Computed values

With PW6B95-D3(BJ)//ωB97X-D3(BJ), we obtain for the gas-phase oxidative addition of HI to Rh(acac) to give RhH(acac)I (acac: acetylacetonate) (remark: the same calculation in ωB97M-V missed its lab check on transition metals' reaction enthalpies; a ground state's spin is unsure) a 298 K reaction enthalpy of -188.7 kJ/mol. With RPBE//rev-vdW-DF2, we obtain for the reaction SiH2Br* → SiHBr* + H* on Mo(110) (remark: not checked against measurements) a surface reaction energy ΔE, each adsorbate in its own cell of -0.44 eV. With GGA-PBEsol, we obtain for site-exchange disorder in Al<sub>3</sub>Ta (I4/mmm, #139) (D0₂₂ structure, long-range order parameter S = 0.75, with 1 for perfect order and 0 for a random alloy) an electronic density of states at the Fermi energy, N(E<sub>F</sub>) of 0.36 states/(eV atom) and a per-atom energy increase over the pristine crystal of 0.122 eV/atom. With r2SCAN+rVV10, we obtain for Lu-doped wurtzite Ga<sub>0.75</sub>Sc<sub>0.25</sub>N with Lu on 12.5% of cation sites (cell and ions relaxed to zero stress, single Ga<sub>30</sub>Sc<sub>12</sub>Lu<sub>6</sub>N<sub>48</sub> SQS cell) a mean Born effective charge of Ga, ⊥ c of 2.72 e, a mean transverse (Born) effective charge Z*<sub>T</sub> of Ga for displacement and polarization along c of 2.82 e, a mean Born effective charge of Lu, ⊥ c of 2.83 e, a mean transverse (Born) effective charge Z*<sub>T</sub> of Lu for displacement and polarization along c of 3.27 e, a mean Born effective charge of Sc, ⊥ c of 3.04 e and a mean transverse (Born) effective charge Z*<sub>T</sub> of Sc for displacement and polarization along c of 3.36 e. With optB88-vdW//r2SCAN+rVV10, we obtain for the reaction MoO2Cl2 → MoO2Cl* + Cl* at a full inhibitor layer of butylphosphonic acid (bound by BuPO3H2 + OH* → PC4H10O3* + H2O; 3.3 per nm²), less one molecule per cell, on amorphous HfO2 with 6.7 OH per nm² (1.19 nm² cell) (remark: not checked against measurements; one patch of a glass that a learned potential made) an E<sub>TS</sub> relative to the separated reactants of -0.69 eV, an activation barrier relative to the adsorbed state of 0.38 eV, a change in transition-state energy due to the inhibitor (inhibited − uninhibited, most favorable site on each) of 0.82 eV and a ΔE, separated reactants → adsorbed products of -1.06 eV. Calculations on a Cl atom (in ClSi; bonded to Si) of reacted Si2Cl6 (split into Cl3Si2 (on Ru) and 3 × Cl (on Al and Ru)) on clean RuAl(110) surface (surface concentration Γ = 1.00 nm⁻²) with r2SCAN+rVV10 (remark: other products may be lower) yield a bond distance R(Cl–Si) of 2.03 angstrom and a z − z(top heavy atom of the adsorbate-free surface) of 3.8 angstrom. Calculations on the aqueous conversion of [Ru(CH3N5)2(OH)2(H2O)2]⁺ (octahedral, doublet, ligand bound by 2 ring N, protonated at ring N ×2) to [Ru(CH2N5)(CH3N5)(OH)(H2O)3]⁺ (octahedral, doublet, ligand bound by 2 ring N, protonated at ring N) (balanced by liquid water; ligand, in any protonation state: 5-aminotetrazolate) with PBE0-D3(BJ)/SMD//B3LYP-D4 with no outer waters (remark: not checked against measurements) yield a change in standard Gibbs free energy at 25 °C of 21.3 kJ/mol. Calculations on the reaction Si-CH3 + H2 → Si-H + CH4 of one molecule with one Si-CH3 bond in porous carbon-doped oxide (SiCOH) with a methyl-to-silicon ratio of 2:3 (Si<sub>27</sub>C<sub>18</sub>O<sub>45</sub>H<sub>54</sub> supercell) (attack at the Si of one SiO3C1 unit, 1.83 Å bond picked for low final-state energy, leaving C attached to 3 H and 1 Si at 110°, 110° and 111° to this bond) with PBE0-D3(BJ) on r2SCAN+rVV10 geometries (remark: barely checked against measurements; the glass is a bond-switching model; other bonds change too; probably about 0.2 eV too low, to judge by coupled cluster on molecules) yield a saddle-point energy (isolated molecule + pristine glass taken as zero) of 2.99 eV and a ΔE‡ relative to the molecule's lowest minimum beside the bond of 2.72 eV.